Q: What does r2SCAN+rVV10 give for an unsupported 5-cation-layer Hf0.5Zr0.5O2 (111) slab cleaved from the monoclinic P21/c phase (Hf and Zr in alternate planes, with 2 × (O replaced by 2 F) on each face per 49 Å² cell) (remark: not checked against measurements)?
A: The tensile (+) or compressive (−) surface stress along the cell's 7.29 Å axis is 2.06 N/m, the transverse surface stress (90° to the 7.29 Å cell axis, tensile > 0) is 1.50 N/m and the shear surface stress along the 7.29 Å cell edge (absolute value) is 0.07 N/m.